First-principles data

Ti$_4$GeC$_2$P (P$\bar{6}$m2), neutral vacant carbon site, 32-atom cell
functional: r2SCAN
DOS near E$_F$ (about ±0.4 eV): 0.446 states/eV per atom

AlCu$_3$Pt (R3m)
functional: r²SCAN-L
DOS near E$_F$ (about ±0.4 eV): 0.392 states/eV per atom

ZrHf$_2$Co$_6$Si$_6$ (C2/m)
functional: HSE06
DOS near E$_F$ (about ±0.4 eV): 0.292 states/eV per atom

Nb2S (C2/m)
functional: optB88-vdW
DOS near E$_F$ (about ±0.4 eV): 0.594 states/eV per atom